Calculations on Ru₂CuAl in Pmn2₁ (biaxial ε∥ = +3%, (001) plane) with PET-OMAD-S (machine-learned potential) yield a volume of 13.4 Å^3/atom.